DFT results

crystal, symmetry, case, functional, remark, defect formation energy [eV]
V5Ga3, Fmmm, "neutral Ga vacancy (10-fold site), 32-atom cell, V-rich", DFT-LDA, doubtful: it includes the strain energy of another functional's geometry, 3.60
Zn3SSe2, Cm, "neutral S-on-Se antisite (site 3 of 4), 36-atom cell, from the pure elements", PET-MAD-S 1.6 (machine-learned potential), -, -0.26
HfZr3Se6Te2, P3m1, "neutral Se vacancy (site 2 of 6), 36-atom cell, from the pure elements", PET-OMat-S (machine-learned potential), doubtful: it includes the strain energy of another functional's geometry, 3.21
tetragonal ordered CaRh2In0.5Ga1.5, "P-4m2, No. 115", "neutral antisite Rh on the Ga sublattice (5-fold site), 30-site supercell, all Δμ = 0 relative to the elemental phases", GGA-PBEsol, doubtful, 2.44
In2PSb, P1, "neutral P-on-Sb antisite (site 2 of 2), 36-atom cell, from the pure elements", r²SCAN+SOC, doubtful: it includes the strain energy of another functional's geometry, -0.08
cubic Ba2ScHfO6, "Fm-3m, No. 225", "neutral antisite Sc on the Ba sublattice, 30-site supercell, all Δμ = 0 relative to the elemental phases", MACE-MPA-0 (machine-learned potential), -, -2.17
tetragonal NbRu3Si2, "P4/mmm, No. 123", "neutral antisite Nb on the Ru sublattice (13-fold site), 24-site supercell, all Δμ = 0 relative to the elemental phases", DFT-LDA, doubtful: it includes the strain energy of another functional's geometry, 1.18
In3SbSe2, I4/mmm, "neutral In-on-Se antisite, 30-atom cell, from the pure elements", SOGGA, doubtful: it includes the strain energy of another functional's geometry, 1.25
monoclinic Pd6AuSb2, "C2/m, No. 12", "neutral Au vacancy defect, 36-site supercell, all Δμ = 0 relative to the elemental phases", BEEF-vdW, doubtful: it includes the strain energy of another functional's geometry, -0.32
hexagonal Co6BSi2, "P-62m, No. 189", "neutral B self-interstitial, 27-site supercell, all Δμ = 0 relative to the elemental phases", HSE, doubtful: it includes the strain energy of another functional's geometry, 1.79
rhombohedral TiNb3C2N2, "R3m, No. 160", "neutral interstitial H, 32-site supercell, all Δμ = 0 relative to the elemental phases", r²SCAN, -, 1.70
cubic Ti3AuH3, "Pm-3n, No. 223", "neutral antisite Ti on the Au sublattice, 28-site supercell, all Δμ = 0 relative to the elemental phases", r²SCAN, -, 1.82
cubic Rb2CaNiF6, "Fm-3m, No. 225", "neutral antisite Ca on the Rb sublattice, 30-site supercell, all Δμ = 0 relative to the elemental phases", r²SCAN, -, 0.06
orthorhombic Cs2Mn3Se4, "Ibam, No. 72", "neutral Mn self-interstitial, 36-site supercell, all Δμ = 0 relative to the elemental phases", optB86b-vdW, not the ground state; doubtful: it includes the strain energy of another functional's geometry, 1.08
cubic Hf2MoPd, "Fm-3m, No. 225", "neutral antisite Hf on the Mo sublattice, 32-site supercell, all Δμ = 0 relative to the elemental phases", AM05, doubtful: it includes the strain energy of another functional's geometry, 1.21
tetragonal YPdBC, "P4/nmm, No. 129", "neutral B vacancy defect, 32-site supercell, all Δμ = 0 relative to the elemental phases", r²SCAN, -, 2.52